Computed values

- IrRh2Sr (R-3m, No. 166): r²SCAN magnitude of the Ir spin magnetic moment with spin-orbit coupling 0.00 μ_B, total spin mag. moment incl. SO coupling 0.00 μB per formula unit
- ScPd2Cd (Fm-3m): r²SCAN ωp 6.61 eV, square root of the mean-square Fermi velocity 7.05 ×10⁵ m/s, λ × ρ0 8.33 ×10⁻¹⁶ Ω m²